Simulation summary

Compound, Symmetry, Case, Theory, Remark, Result
amorphous In-Zn-O with In:Zn = 2:1, -, "In atom (bonded to 6 O; to 5 O without the defect; 3.44 Å from the defect) at an O vacancy holding two H (charge 0; as two H on metals; the missing O was bonded to 1 In and 2 Zn; nearest metals Zn at 2.0 Å, In at 2.1 Å, Zn at 2.3 Å, In at 3.4 Å and In at 3.4 Å)", LAK on r2SCAN geometries, "such values missed their lab check, which had only other elements; a learned potential made the glass", indium-115 quadrupolar coupling C_Q -258 MHz
monoclinic hafnium oxide, -, "defect pair of Hf-site Ti and F at an interstitial site, charge -2, spin 1/2, about C1 symmetry, nucleus: F with 3 Hf at 2.19 to 2.37 Å and 5 O at 2.28 to 2.52 Å, part of the defect, 3.25 Å from the atom with the most spin", r2SCAN on HSE06 geometries, in a test radical the isotropic part was over 25% off the all-electron value, ¹⁹F isotropic hfc constant 1.31 MHz; ¹⁹F axial hyperfine parameter (A∥ − a_iso)/2 3.51 MHz
short-circuited Ru(0001)/HfO2(111)/Ru(0001) capacitor with a polar Pca2_1 film, -, "6 cation planes thick, hcp Ru strained to fit the film, abrupt single-domain model, polarization counted from cubic fluorite, polarized from bottom to top, with one O vacancy just under cation plane 2 from the bottom (by its place in the cubic fluorite), on a site that is fourfold in the bulk, one per 45 Å², neutral cell, planes counted from the interface that the polarization points away from", r2SCAN+rVV10, not checked against measurements, average atoms-in-molecules (AIM) charge per cation in cation layer 1 2.50 e; average atoms-in-molecules (AIM) charge per cation in cation layer 2 2.62 e; average atoms-in-molecules (AIM) charge per cation in cation layer 3 2.65 e; average atoms-in-molecules (AIM) charge per cation in cation layer 4 2.66 e; average atoms-in-molecules (AIM) charge per cation in cation layer 5 2.66 e; average atoms-in-molecules (AIM) charge per cation in cation layer 6 2.49 e
O interstitial in amorphous Ga-Zn-O (Ga:Zn = 2:1), -, mean over sites, r2SCAN meta-GGA, a learned potential made the glass; not checked against measurements; a lower hop is often missed, "lowest single-hop barrier (charge -2, the spare oxide ion moves on) 0.95 eV"
otherwise H-covered 4H-SiC(000-1), -, "reaction SiF4(g) → SiF3* + F* (dissociative adsorption) at two neighbouring top atoms (bare C and bare C), 0.98 nm² cell", transition-state theory on rev-vdW-DF2//r2SCAN+rVV10, r2SCAN+rVV10 missed its lab check on barriers; a barrierless path may exist; a lower path may exist; its electronic state is in doubt, "log10(rate/s⁻¹) per free site from the gas at 1 Torr, 1100 °C 2.2; log10(rate/s⁻¹) per free site from the gas at 1 Torr, 1350 °C 2.4; log10(rate/s⁻¹) per free site from the gas at 1 Torr, 1600 °C 2.5"
adsorbate-free Ir(111), -, "band of the antisymmetric C-H stretch of CH3 bonded to N (mixed with the C-H stretch of CH3 bonded to N; the 2nd highest in wavenumber of 3 such; 9 modes per cell) at the reacting site after the step Ti(NMe2)4 → Ti(NMe2)3* + NMe2*, 1.0 nm² cell", r2SCAN+rVV10, such values missed their lab check in r2SCAN+rVV10; the product may have lower forms, lowest harmonic frequency in the band 2985 cm^-1; highest harmonic frequency in the band 3071 cm^-1
rutile (titanium dioxide), -, "Ti-site Ru, charge 0, spin 1, about D2h symmetry, nucleus: Ru with 6 O at 1.94 to 2.00 Å, part of the defect and with the most spin", r2SCAN on HSE06 geometries, -, Voronoi atomic spin population ρ 1.429 electrons
a-C:H (36% H) containing one added Ni atom, -, "charge -1, mean over cells' lowest sites", r2SCAN meta-GGA, the glass is a bond-switching model, QTAIM charge of Ni 0.37 e; net spin moment 1 Bohr magnetons
a regular In-O bond near the interface of Al2O3 on cation-terminated In0.5Ga0.5As(001), -, "0.5 Å into the amorphous Al2O3 from interface 1, the upper cation-terminated (001) face of In0.5Ga0.5As against Al2O3, total charge 0, reaction: among the atoms of In-O + HF, a step that breaks In-O and F-H and forms O-H", HISS, one path at one site in one model; not checked against measurements, reaction energy ΔE_r (E_FS − E_IS) -1.18 eV
SiH3CH3* → CH3* + SiH3* on tetragonal MoSi2(112) (Si-terminated) with 8.1 Cl/nm² preadsorbed, -, 1.24 nm² cell, harmonic transition-state theory on rev-vdW-DF2, "this method missed its lab check on clean surfaces' barriers; the surface itself rearranges; the layer rearranges into a higher form than its reference, and a lower one may exist; the layer has a lower arrangement that the search missed; may include a further rebuilding of the surface", "log₁₀(k_−1/s⁻¹), reverse step, per site with θ = 1 for each reacting adsorbate, T = 300 °C -1.5"
amorphous InGaZnO4 of low density (5.24 g/cm³), -, "In atom (neighbours O at 2.05, 2.07, 2.14, 2.16 and 2.20 Å; nearest metal Zn at 3.04 Å; 5.11 Å from the defect) at an O vacancy with one H 2.5 Å away (charge 0; as H on metal; the missing O was bonded to 1 Ga and 2 Zn; the metals nearest to the vacant site are Ga at 1.7 Å, Zn at 1.8 Å, Zn at 2.2 Å, Ga at 3.5 Å and Zn at 3.6 Å)", r2SCAN meta-GGA, not checked against measurements; a learned potential made the glass; this method's Ga and In couplings were 30 to 70% too small in two measured radicals; the isotropic part lacks core polarization; this form is never the stable one in HSE06, ¹¹⁵In isotropic hyperfine coupling constant 52.0 MHz; weakest principal hyperfine coupling to the indium-115 nucleus 49.0 MHz; A_mid(¹¹⁵In) (hyperfine principal value of intermediate magnitude) 49.9 MHz; largest-magnitude principal value of the ¹¹⁵In hyperfine tensor 57.3 MHz
ZnTe, F-43m, "Al on Zn's site, charge +1, no free-carrier scattering, 1e20 defects/cm³", HSE06 (partly with r2SCAN force constants) + T-matrix and Boltzmann transport, the same calculation in r2SCAN missed its lab check on dopants that give free carriers, average mass-only phonon-defect scattering rate at 0.5 THz 0.0084 ns⁻¹; average mass-only phonon-defect scattering rate at 1 THz 0.20 ns⁻¹; average mass-only phonon-defect scattering rate at 1.5 THz 2.5 ns⁻¹; average mass-only phonon-defect scattering rate at 2 THz 11 ns⁻¹